Calculated properties

| Compound | Symmetry | System | Functional | IP [eV] |
|---|---|---|---|---|
| Sr3O2(AsO4) | Cmc21 | (010) surface, ending in 2 O over O, As and 3 Sr, from the bulk band edges | HSE06 | 7.0 |